Computed values

- Co3PdNi6(010) surface in P2_1/m, no. 11, 5.2 Å slab: DFT (r2SCAN) total magnetic moment per atom 1.08 μ_B/atom
- Y3Cu2 in Cmmm, no. 65: DFT (LDA) D(E) averaged from about 0.2 eV below to about 0.2 eV above EF 1.051 states/eV per atom
- Ba2SrUO6 in R-3, no. 148: DFT (r2SCAN) theoretical largest energy gap near the Fermi level 2.542 eV, theoretical E_gap (HOMO-LUMO) 2.542 eV
- In4NPAs2 in P-42m, no. 111, As-site S, site fraction 1/8: hybrid DFT (HSE06) D(E) averaged from about 0.4 eV below to about 0.4 eV above EF 0.084 states/eV per atom
- TaNbNi(100) surface in Fddd, no. 70, 6.3 Å slab: DFT (r2SCAN) D(E) averaged from about 0.2 eV below to about 0.2 eV above EF 1.143 states/eV per atom
- CaSeO3 in P2_1/c, no. 14, O-site H (site 2 of 3), site fraction 1/24: vdW-DF-C09 net magnetic moment of the simulation cell (spin only) 1 μ_B, highest spin magnetic moment among all atomic sites 0.401 μ_B
- Pt5S2Se3Te5 in P3m1, no. 156, neutral missing Se atom (site 2 of 3), pure-element reservoirs, 60-atom supercell: r2SCAN+SOC (remark: doubtful: it includes the strain energy of another functional's geometry) defect formation enthalpy ΔHf 1.61 eV
- Ag2BiSbSe4 in Imma, Te substituting for Se (next to 3 Ag, 1 Bi and 2 Sb), 1 in 16: HISS theoretical largest energy gap near the Fermi level 0.821 eV, theoretical E_gap (HOMO-LUMO) 0.821 eV
- CuInTe2 in Pmn2_1, no. 31, Cu-site Cd, site fraction 1/8: vdW-DF2 (remark: doubtful: it includes the strain energy of another functional's geometry) ΔE_sub -0.30 eV
- tiemannite (HgSe), Hg-site Tl, site fraction 1/16: DFT (r2SCAN) ΔE_sub 0.20 eV
- SrCrNiP2 in I-4m2: DFT (r2SCAN) length of lattice vector a 3.811 Å, c-axis length 11.87 Å
- TaW3Se6Te2 in P3m1, Sb substituting for Te (next to 3 Ta), 1 in 6: r2SCAN+D3(BJ) ΔE_sub 0.81 eV
- Hg2Zn3S4Se in Cm, no. 8, S-site Sb (site 3 of 4), site fraction 1/20: optPBE-vdW theoretical largest energy gap near the Fermi level 0.403 eV, theoretical E_gap (HOMO-LUMO) 0.000 eV
- WMo3S4Te4 in Pmm2, no. 25, neutral missing Te atom (next to 3 Mo), 24-atom host supercell: PBEsol+DMFT largest lasting magnetic moment of any d shell in the paramagnetic regime 0.193 μ_B, largest equal-time local magnetic moment of any d shell 1.802 μ_B
- NiAgCu3(11-20) surface in R3m, no. 160, 3.9 Å slab: r2SCAN+rVV10 (remark: doubtful: it includes the strain energy of another functional's geometry) surface energy σ 1.84 J/m2
- TiNb3 in Fm-3m, no. 225, Ti-site Sc, site fraction 1/8: DFT (PBEsol) ΔE_sub 0.58 eV
- Ba2CuAg3O4 in C2/m, no. 12: SevenNet-0 (machine-learned potential) mean atomic volume 19.0 Å³ per atom
- VCrMnSi in F-43m, (110) surface, 6.0 Å film: DFT (r2SCAN) (remark: doubtful) theoretical energy band gap 0.00 eV
- SnSSe(001) surface in F-43m, no. 216, 10.6 Å slab: mTASK ionization potential (IP) 5.88 eV
- Zr2AgAl in P4/mmm, no. 123: vdW-DF3-opt1 D(E) averaged from about 0.4 eV below to about 0.4 eV above EF 0.782 states/eV per atom
- TaCo2Al5 in I4/mmm, (100) surface, 5.8 Å film: DFT (PBEsol) total magnetic moment per atom 0.12 μ_B/atom
- Sc5CoZn4 in P4/mmm, no. 123, Zn-site Al (8-fold site), site fraction 1/16: DFT (PBEsol) D(E) averaged from about 0.4 eV below to about 0.4 eV above EF 0.765 states/eV per atom, spin polarization near EF 0.18 %, highest spin magnetic moment among all atomic sites 0.643 μ_B
- Pt7Ni in Fm-3m, no. 225, Ni-site Fe, site fraction 1/4: DFT (r2SCAN) length of lattice vector a 7.809 Å, average nearest-neighbor distance at the 12-coordinate dopant site 2.754 Å, lattice volume change on a per-atom basis 0.309 %
- HfTaPd6 in P6_3/mmc, no. 194, neutral missing Hf atom, 48-atom host supercell: DFT (PBEsol) D(E) averaged from about 0.4 eV below to about 0.4 eV above EF 0.300 states/eV per atom